Computed values

compound & functional & remark & n-type Schottky barrier [eV] & p-type Schottky barrier [eV] \\
\hline
orthorhombic Ni2Si(001) on top of tetragonal Ba4Sb2O(001) & r2SCAN+rVV10 with HSE06 band edges & this method failed a lab check: a barrier's change between two metals on one substrate & 0.690 & 0.266 \\